- orthorhombic titanium monosilicide (space group Pnma), stoichiometric compound: RPBE + transition-state theory with r2SCAN vibrations (remark: the same calculation in r2SCAN missed its lab check on diffusion in compounds; leaves out a mechanism that could be faster; a lower path may exist) base-10 logarithm of the net-transport diffusion coefficient of titanium along [001], as distinct from its tracer value, in cm²/s at 100 °C -71.1, base-10 logarithm of the net-transport diffusion coefficient of titanium along [001], as distinct from its tracer value, in cm²/s at 300 °C -45.9, base-10 logarithm of the net-transport diffusion coefficient of titanium along [001], as distinct from its tracer value, in cm²/s at 400 °C -39.0